{"compound": "Fe8Al3", "space_group": "R-3m", "method": "r²SCAN", "volume that the moments add [%]": 11.81, "magnetic deformation [%]": 2.30}